Calculations on an O atom (bonded to 3 Ga; 2.46 Å from the defect) at an O vacancy (charge +2; the missing O was bonded to 3 Ga; nearest metals Ga at 2.1 Å, Ga at 2.4 Å, Ga at 3.0 Å, Ga at 3.2 Å and Ga at 3.5 Å) in amorphous Ga2O3 with LAK on r2SCAN geometries (remark: such values missed their lab check; a learned potential made the glass; the structure isn't a minimum in HSE06; includes a lasting rearrangement of the glass) yield a quadrupole coupling C_Q of ¹⁷O of 4.17 MHz. With HSE06 on r2SCAN geometries, we obtain for an O atom (bonded to 1 In and 3 Zn at 1.93 to 2.21 Å) in underdense amorphous InGaZnO4 of density 5.24 g/cm³ (sample 1, generated by quenching, no defect introduced) (remark: such values missed their lab check; a learned potential made the glass) a quadrupole coupling C_Q of ¹⁷O of 2.02 MHz.